DFT results

Task: estimate the HSEsol result for BiAlBa2O6 in Fm-3m.
Answer: computed lowest direct band-gap energy E_dir 1.692 eV

Q: What does GGA-PBEsol give for SrLaPt2As2 in P-3m1?
A: The lowest Γ-point phonon frequency excluding acoustic modes (imaginary reported as negative) is 39.36 cm^-1, the 300 K lattice-scattering resistivity in the basal plane is 16.74 uOhm cm, the 300 K lattice-scattering resistivity along c is 754.4 uOhm cm, the electron-phonon interaction constant lambda is 0.286 and the electron mean free path λ (300 K) is 12.16 nm.

Task: estimate the GGA-PBEsol result for Li2BaSnO4 in I-42m.
Answer: electron band mass 0.44 m_e

Task: estimate the r2SCAN meta-GGA result for SnCu2MgTeSe3 in Cm.
Answer: formation enthalpy -0.5 eV/atom

Q: What does mBJ give for Mg3ZnO4 in Pmmm?
A: The computed lowest direct band-gap energy E_dir is 5.395 eV.

Task: estimate the r2SCAN meta-GGA result for Mo5Ti in C2/m.
Answer: electron-phonon interaction constant lambda 0.290 and electron mean free path λ (300 K) 13.29 nm

Q: What does GGA-PBEsol give for BaAu2GeSe4 in I222 (remark: without LO-TO splitting)?
A: The highest phonon wavenumber at q = 0 (without LO–TO splitting) is 264 cm^-1.

Task: estimate the GGA-PBEsol result for AuLa2Ca in R-3m.
Answer: N(E) within ~0.2 eV of EF 1.231 states/eV per atom, ⟨vF⟩ 2.046 10⁵ m/s, Voigt–Reuss–Hill shear modulus 8.19 GPa, isotropic Young's modulus in the Voigt–Reuss–Hill (VRH) scheme 21.86 GPa, c11 32.31 GPa and c12 11.78 GPa

Task: estimate the optB88-vdW result for TlHg2LiSe2S2 in C2.
Answer: Voigt–Reuss–Hill shear modulus 11.48 GPa, isotropic Young's modulus in the Voigt–Reuss–Hill (VRH) scheme 31.24 GPa, highest Γ-point phonon frequency of the simulation cell 390.9 cm^-1, energy of mixing ΔE_mix (reference states: LiHg2TlS4 and LiHg2TlSe4, both in space group I-42m) 1.144 meV/atom, VRH Poisson's ratio 0.360 and polycrystalline longitudinal elastic wave velocity vl 2.892 km/s

Task: estimate the DFT-LDA result for NbHfCo4Si4 in Cmmm.
Answer: N(E) within ~0.4 eV of EF 0.579 states/eV per atom

Task: estimate the HSE06 hybrid DFT result for Ni2NbSi2 in I4/mmm.
Answer: N(E) within ~0.2 eV of EF 0.254 states/eV per atom

Q: What does r2SCAN meta-GGA give for PtNb in P4/mmm?
A: The lowest Γ-point phonon frequency excluding acoustic modes (imaginary reported as negative) is 138.7 cm^-1.

Q: What does WC give for WTi2Si2 in P4/mbm?
A: The computed band gap is 0.0 eV.

Q: What does AM05 give for TaBiSe4 in I4_1/a?
A: The computed lowest direct band-gap energy E_dir is 0.525 eV.

Task: estimate the r2SCAN meta-GGA result for MgRh2NiC in P4/mmm (-2.4% biaxial strain in the (110) plane) (remark: doubtful).
Answer: lowest Γ-point phonon frequency excluding acoustic modes (imaginary reported as negative) -37.78 cm^-1

Q: What does TASK give for Zn3BeMg2Te6 in P3m1?
A: The electron band mass is 0.20 m_e.